Computed values

Within rev-vdW-DF2//r²SCAN+rVV10, the reaction Cl(g) → Cl(surface) on initially bare Cu(100), after adsorbing 7.9 Cl per nm² (1.01 nm² cell) (remark: r2SCAN+rVV10 missed its lab check) is found to have a mean reaction energy (from zero up to this coverage) of -3.46 eV.
Within HSE06 (partly with r²SCAN force constants) + T-matrix and Boltzmann transport, Br on the C site in 4H-SiC (4H polytype, hexagonal (h) C site, charge +3, no free-carrier scattering, 1e20 defects/cm³) (remark: the same calculation in r2SCAN missed its lab check on dopants that give free carriers; from a small supercell, whose images affect the defect strongly) is found to have a mean phonon-defect scattering rate from the mass change alone (2 THz) of 0.49 ns⁻¹, a mean phonon-defect scattering rate from the mass change alone (3 THz) of 3.2 ns⁻¹, a mean phonon-defect scattering rate from the mass change alone (4 THz) of 16 ns⁻¹, a mean phonon-defect scattering rate from the mass change alone (6 THz) of 250 ns⁻¹, a mean phonon-defect scattering rate from the mass change alone (8 THz) of 110 ns⁻¹ and a mean phonon-defect scattering rate from the mass change alone (12 THz) of 64 ns⁻¹.
Within r²SCAN, H at an interstitial site in rutile SnO2 (P42/mnm) (charge +1, Cs symmetry, atom: the defect's H, with 1 O as neighbours) is found to have a single-atom (Einstein) wavenumber (stiffest axis, with all other atoms held) of 3260 cm-1, a single-atom (Einstein) wavenumber (middle axis, with all other atoms held) of 1151 cm-1 and a single-atom (Einstein) wavenumber (softest axis, with all other atoms held) of 823 cm-1.
The ligand transfer F* + AlCl(CH3)2 → CH3* + AlFCl(CH3), which hands CH3 to the added Al atom (originally bonded to 5 F) on α-AlF3(01-12) + 1 AlF3 (1.92 nm² cell) was studied in transition-state theory on r²SCAN+rVV10 (remark: this method missed its lab check on barriers; a higher saddle may lie on the way; the barrier may be largely the molecule's release from another site; the products lie above the transition state), where its log10 of the rate constant of crossing the barrier in s⁻¹ (from the adsorbed state, 150 °C) equals -9.7, its log10 of the rate constant of crossing the barrier in s⁻¹ (from the adsorbed state, 250 °C) equals -5.4 and its log10 of the rate constant of crossing the barrier in s⁻¹ (from the adsorbed state, 350 °C) equals -2.4.
the reaction MoOCl2* → MoCl2* + O* on Si-terminated Mo3Si(110) was studied in rev-vdW-DF2 (remark: this method missed its lab check), where its activation barrier from the adsorbed reactant equals 0.40 eV.
The reaction [C3H8Si]H* + RuO4 → [C3H8Si]ORuO2(OH)* at a full inhibitor layer of (dimethylamino)trimethylsilane (bound by SiMe3(NMe2) + H* → SiC3H9* + C2H7N; 0.7 per nm²) on amorphous SiO2 with a methylated surface, used as a model of SiOCH, having 2.8 Si-CH3 and 1.4 OH per square nanometer (1.45 nm² cell, gas at 10 Pa) was studied in transition-state theory on optB88-vdW//r²SCAN+rVV10 (remark: not checked against measurements; an unconfirmed saddle; one patch of a glass that a learned potential made; the slab may have a lower form; with estimated vibrations), where its Arrhenius activation energy of the reaction from the adsorbed state (250 °C) equals 1.30 eV, its log10 of the rate constant of the reaction from the adsorbed state in s⁻¹ (250 °C) equals -0.8, its log10 of the reverse rate constant in s⁻¹ (250 °C) equals 1.0 and its log10 of the forward rate per site in s⁻¹, ignoring the reverse reaction (250 °C) equals -6.3.
The band of the bend of NH bonded to three Al (the 3rd highest in wavenumber of 4 such; one mode per cell) at the reacting site after the step N-H* + SiMe3(NMe2) → N-SiMe3* + HNMe2 on AlN(10-10), with one NH2 on each top Al and one H on each top N (0.9 nm² cell) was studied in GGA-PBEsol (remark: not checked against measurements; the product may have lower forms; rough, from few k-points), where its infrared intensity (per cell, summed over both in-plane directions) equals 130 km/mol.
the gas-phase reaction Li(OEt) → LiH + MeCHO was studied in transition-state theory on ωB97M(2)//PBE0-D3(BJ) (remark: not checked against measurements; the saddle lies below the separated products), where its log10 of the high-pressure rate constant in s⁻¹ (200 °C) equals -5.0, its log10 of the high-pressure rate constant in s⁻¹ (300 °C) equals -1.0 and its log10 of the high-pressure rate constant in s⁻¹ (400 °C) equals 1.7.
As on the O site in monoclinic ZrO2 (charge +2, spin 1/2, on the O site with 3 Zr at a mean 2.09 Å, about C1 symmetry, nucleus: As with 1 O at 1.90 Å and 3 Zr at 2.58 to 2.86 Å, part of the defect and with the most spin) was studied in PBEsol on HSE06 geometries (remark: this charge is never the stable one), where its quadrupole coupling eQVzz/h of ⁷⁵As equals -326 MHz and its net spin on the atom (in its Voronoi cell) equals 0.461 electrons.
α-ZnP2 was studied in r²SCAN+rVV10//rev-vdW-DF2 (remark: not checked against measurements), where its harmonic enthalpy of formation at 298 K (from solid Zn and black phosphorus) equals -0.314 eV/atom.
Within ωB97M(2)//PBE0-D3(BJ), the gas-phase reaction Cu(tfac) → Cu + tfac (tfac: trifluoroacetylacetonato) (remark: not checked against measurements) is found to have a bond dissociation enthalpy at 298 K of 361.2 kJ/mol.
The reaction NH2* + aniline → NHPh* + NH3 (surface group's replacement) on amorphous Si3N4 with 4.3 NH2 and 4.3 NH per nm² (1.16 nm² cell) was studied in rev-vdW-DF2//r²SCAN+rVV10 (remark: not checked against measurements; a lower path may exist; its edge-sharing tetrahedra may be unusually reactive; one patch of a glass that a learned potential made), where its activation barrier (from the adsorbed state) equals 1.73 eV, its transition-state energy (relative to the separated reactants) equals 0.89 eV, its reverse barrier (from the adsorbed products) equals 1.65 eV and its overall barrier (largest rise from any state to a later one, desorption included) equals 1.73 eV.
butanal adsorbed on Ru(0001), with a full layer of H in fcc hollows (coverage 0.99 per nm², reacted: C4H9O (with H from the surface, on Ru)) was studied in vdW-DF2 (remark: not checked against measurements; other products may be lower), where its reactive adsorption energy from the gas (negative if exothermic) equals -0.86 eV.
Within r²SCAN+rVV10//rev-vdW-DF2, BHOH adsorbed on Mo(321) (remark: the same calculation in rev-vdW-DF2 missed its lab check) is found to have a formation energy (against BH3(g), H2O(g) and H2(g)) of -3.53 eV.
gaseous Rh(hfac)(CO) (hfac: hexafluoroacetylacetonate) was studied in ωB97M-V//ωB97X-D3(BJ), where its energy of the triplet relative to the singlet equals 22.5 kJ/mol.
the Hf_W defect 3.1 Å below the W(100) surface was studied in RPBE on rescaled rev-vdW-DF2 geometries (remark: the same calculation in rev-vdW-DF2 missed its lab check on pure metals), where its substitution energy (Hf taken from solid Hf, W returned to solid W) equals -0.13 eV and its segregation energy (from the like site 4.6 Å deep, negative if this site is favored) equals -0.36 eV.
Within r²SCAN, GaAs (F-43m) with Ge on 3.7% of the As sites (8.1×10²⁰ cm⁻³) (periodic array of neutral dopants, at the undoped r2SCAN lattice, no spin-orbit coupling) (remark: the same calculation in HSE06 missed its lab check) is found to have a calculated change in the band gap (undoped host with as many holes in jellium) of 0.007 eV, a rise of the absorption edge (undoped host with as many holes in jellium) of 0.477 eV, an optical effective mass (undoped host with as many holes in jellium) of 0.415 m_e and a unscreened plasma energy (undoped host with as many holes in jellium) of 1.64 eV.
An O atom (bonded to 2 Ga and 1 Zn; 2.82 Å from the defect) at interstitial H (charge -1; as a hydroxyl; nearest metals Zn at 2.4 Å, Ga at 2.5 Å, Ga at 2.7 Å, Zn at 2.9 Å and Zn at 2.9 Å) in InGaZnO4 with an amorphous structure was studied in r²SCAN (remark: not checked against measurements; a learned potential made the glass; it may ionize in a larger cell; metals trap two of the electrons, and in HSE06 such forms are almost never as stable as charge +1; without the cell's charged background, about 0.2 eV higher per unit of positive charge; with the core hole its sign may differ), where its initial-state O 1s binding-energy shift (relative to its element's mean in the defect-free film) equals -0.56 eV and its initial-state O 1s binding-energy shift (relative to the same atom without the defect) equals -0.65 eV.
Within r²SCAN, the F-H pair (F(O)–H(i)) in ZrHfO4 (Pc) (polar orthorhombic phase, Hf and Zr in alternate (001) planes, charge 0, at a 3-fold site of O, C1 symmetry) is found to have a bond length H-Hf (at the defect, 96-site cell, one k-point) of 1.970 Å, a bond length F-H (at the defect, 96-site cell, one k-point) of 2.053 Å and a net spin moment of 0 μB.
Within transition-state theory with Eckart tunneling on ωB97M-V//ωB97X-D3(BJ), the gas-phase reaction HfCpCl3 + Si(OH)(OSiH3)3 → Hf(OSi(OSiH3)3)Cl3 + CpH (second reactant: a molecular model of a lone silanol; surface modeled: silica) (remark: not checked against measurements; another of the model's groups binds in the highest saddle, which may lie too low) is found to have a log10 of the reaction probability per collision (100 °C, high-pressure limit) of -15.8, a log10 of the reaction probability per collision (200 °C, high-pressure limit) of -14.5, a log10 of the reaction probability per collision (300 °C, high-pressure limit) of -13.5 and a log10 of the reaction probability per collision (400 °C, high-pressure limit) of -12.8.
The Sn-vacancy pair (Sn(Ga)–V(Ga)) in wurtzite GaN (net spin 1 μB at charge -1 and 0 μB at charge -2) was studied in HSE (remark: such energies were too low in their lab check), where its vertical emission energy if radiative (electron capture at charge -1) equals 0.64 eV, its vertical photoionization energy (electron release from charge -2) equals 1.85 eV, its vertical emission energy if radiative (hole capture at charge -2) equals 1.36 eV and its vertical photoionization energy (hole release from charge -1) equals 2.57 eV.
Within r²SCAN+rVV10//rev-vdW-DF2, the splitting of surface-bound SiCl2N(C(CH3)(NCH3))(CH3) into surface-bound SiClN(C(CH3)(NCH3))(CH3) and one Cl adatom on the CoSi2(111) slab terminated by silicon (remark: not checked against measurements) is found to have a reaction energy (each species adsorbed separately) of 0.07 eV.
aqueous F⁻ attack on cluster-modeled low-k organosilicate (SiF3-CH3) with Si-C bond rupture (no further explicit waters, etchant at 1 mol/L, associative path) was studied in r²SCAN-D4/SMD//B3LYP-D4 (remark: this method missed its lab check; rough, as its top isn't a saddle; B3LYP-D4 and ωB97M-V disagree, so the saddle may be misplaced; with so few waters the separated reactants lie too high, so the etchant seems too reactive), where its Gibbs energy barrier at 25 °C (largest rise from the reactants or any minimum reached first) equals 242.5 kJ/mol and its log10 of the Eyring rate per bond in s⁻¹ (25 °C, 1 mol/L of etchant) equals -29.7.
monoclinic Ni3Ta (r2SCAN structure, axes a < b < c) was studied in r²SCAN + Boltzmann transport with a constant relaxation time (remark: this method missed its lab check on Hall coefficients for a constant mean free path; the mean Hall coefficient's sign depends on the scattering that is assumed; so anisotropic that a polycrystal's value can lie far from the mean), where its ordinary weak-field Hall coefficient at 295 K (negative if electron-like) (averaged over directions) equals 4.09 ×10⁻¹⁰ m³/C.